r2SCAN (VASP) run on oxygen on a monolayer of Pt on Ir(111), after 3 L of O2 at 400 K finished: differential adsorption energy of atomic oxygen at the coverage reached = -0.73 eV, average oxygen chemisorption energy = -0.66 eV
the mean of r2SCAN and BEEF-vdW run on oxygen on a monolayer of Pd on Pt(111), after 10 L of O2 at 450 K (remark: a saddle wasn't confirmed) finished: differential adsorption energy of atomic oxygen at the coverage reached = -1.26 eV, average oxygen chemisorption energy = -1.25 eV
the mean of r2SCAN and BEEF-vdW run on oxygen on the (111) face of platinum after a 3-langmuir dose of O2 at 400 K (remark: a saddle wasn't confirmed) finished: differential adsorption energy of atomic oxygen at the coverage reached = -1.08 eV, average oxygen chemisorption energy = -1.08 eV
r2SCAN (VASP) run on oxygen on Rh(111), after 30 L of O2 at 400 K finished: differential adsorption energy of atomic oxygen at the coverage reached = -1.55 eV, average oxygen chemisorption energy = -1.95 eV
the mean of r2SCAN and BEEF-vdW run on oxygen on the (0001) face of osmium after a 30-langmuir dose of O2 at 200 K finished: differential adsorption energy of atomic oxygen at the coverage reached = -1.77 eV, average oxygen chemisorption energy = -2.13 eV
r2SCAN (VASP, runs: 64) run on oxygen on the (110) face of tungsten after a 114-langmuir dose of O2 at 400 K finished: differential adsorption energy of atomic oxygen at the coverage reached = -3.91 eV, average oxygen chemisorption energy = -4.11 eV
BEEF-vdW (VASP) run on oxygen on a monolayer of Rh on Ir(111), after 30 L of O2 at 200 K finished: differential adsorption energy of atomic oxygen at the coverage reached = -1.34 eV, average oxygen chemisorption energy = -1.58 eV
r2SCAN (VASP) run on oxygen on Zr(0001), after 1000 L of O2 at 300 K finished: differential adsorption energy of atomic oxygen at the coverage reached = -5.04 eV, average oxygen chemisorption energy = -5.86 eV
the mean of r2SCAN and BEEF-vdW run on oxygen on the (110) face of tantalum after a 300-langmuir dose of O2 at 600 K (remark: a saddle wasn't confirmed) finished: differential adsorption energy of atomic oxygen at the coverage reached = -3.79 eV, average oxygen chemisorption energy = -4.51 eV
the mean of r2SCAN and BEEF-vdW run on oxygen on the (110) face of niobium after a 100-langmuir dose of O2 at 350 K (remark: a bulk oxide is more stable) finished: differential adsorption energy of atomic oxygen at the coverage reached = -3.55 eV, average oxygen chemisorption energy = -4.30 eV
the mean of r2SCAN and BEEF-vdW run on oxygen on a monolayer of Pd on Ru(0001), after 1 L of O2 at 350 K finished: differential adsorption energy of atomic oxygen at the coverage reached = -0.77 eV, average oxygen chemisorption energy = -0.76 eV
BEEF-vdW (VASP) run on oxygen on the (0001) face of rhenium after a 8-langmuir dose of O2 at 400 K finished: differential adsorption energy of atomic oxygen at the coverage reached = -2.98 eV, average oxygen chemisorption energy = -3.24 eV